DFT results

r²SCAN+rVV10 run on Ag2SnTe2S in Cmc2_1 finished: single-axis rms displacement u_rms (Ag, 298 K) = 0.207 Å, single-axis rms displacement u_rms (Sn, 298 K) = 0.129 Å, single-axis rms displacement u_rms (Te, 298 K) = 0.157 Å, single-axis rms displacement u_rms (S, 298 K) = 0.140 Å
r²SCAN+rVV10 run on NH4Gd(C2O4)2·H2O in P2/c finished: single-axis rms displacement u_rms (N, 0 K) = 0.085 Å, single-axis rms displacement u_rms (H, 0 K) = 0.150 Å, single-axis rms displacement u_rms (Gd, 0 K) = 0.034 Å, single-axis rms displacement u_rms (C, 0 K) = 0.057 Å, single-axis rms displacement u_rms (O, 0 K) = 0.069 Å